Simulation summary

We ran RPBE//rev-vdW-DF2 on the dissociation of adsorbed MoO2Br2 into adsorbed MoO2Br and Br on O-covered, Si-terminated tetragonal MoSi2(112) (12.1 O nm⁻²) (periodic surface cell of 1.24 square nanometres) (remark: this method puts whole depositions too far uphill; the surface itself rearranges; the layer rearranges into a higher form than its reference, and a lower one may exist; it may split as it lands; the layer has a lower arrangement that the search missed; may include a further rebuilding of the surface) and found that its reaction energy with each species adsorbed separately is 0.76 eV.